DFT results

Bi<sub>2</sub>IrSr<sub>6</sub> (space group #189) was studied in r2SCAN+rVV10, where its average partial charge on strontium by Bader partitioning equals 1.22 e, its average partial charge on iridium by Bader partitioning equals -3.14 e and its average partial charge on bismuth by Bader partitioning equals -2.10 e.
Within r²SCAN, Zn<sub>2</sub>SrSi<sub>2</sub> (space group #129) is found to have an average partial charge on strontium by Bader partitioning of 1.37 e, an average partial charge on zinc by Bader partitioning of 0.00 e and an average partial charge on silicon by Bader partitioning of -0.68 e.
Ru<sub>3</sub>Ba<sub>5</sub>O<sub>12</sub> (space group #62) was studied in r²SCAN, where its average partial charge on barium by Bader partitioning equals 1.61 e, its average partial charge on ruthenium by Bader partitioning equals 1.88 e and its average partial charge on oxygen by Bader partitioning equals -1.14 e.
Pt<sub>5</sub>CoV<sub>4</sub> (space group #47) was studied in r²SCAN, where its average partial charge on vanadium by Bader partitioning equals 1.16 e, its average partial charge on cobalt by Bader partitioning equals 0.40 e and its average partial charge on platinum by Bader partitioning equals -1.01 e.
Within r²SCAN, hexagonal Laves phase Cr<sub>2</sub>Nb is found to have an average partial charge on niobium by Bader partitioning of 0.78 e and an average partial charge on chromium by Bader partitioning of -0.39 e.
Within r2SCAN+rVV10, GaLa<sub>5</sub>Te<sub>4</sub> (space group #87) is found to have an average partial charge on lanthanum by Bader partitioning of 1.50 e, an average partial charge on gallium by Bader partitioning of -1.85 e and an average partial charge on tellurium by Bader partitioning of -1.41 e.
C<sub>10</sub>H<sub>7</sub>Br<sub>2</sub>NO<sub>3</sub>S (space group #2) was studied in r2SCAN+rVV10, where its average partial charge on carbon by Bader partitioning equals 0.40 e, its average partial charge on hydrogen by Bader partitioning equals 0.03 e, its average partial charge on oxygen by Bader partitioning equals -1.19 e, its average partial charge on nitrogen by Bader partitioning equals -1.21 e, its average partial charge on sulfur by Bader partitioning equals 0.40 e and its average partial charge on bromine by Bader partitioning equals 0.10 e.
Ga<sub>2</sub>Co<sub>2</sub>Mg (space group #83) was studied in r²SCAN, where its average partial charge on magnesium by Bader partitioning equals 1.57 e, its average partial charge on cobalt by Bader partitioning equals -0.59 e and its average partial charge on gallium by Bader partitioning equals -0.20 e.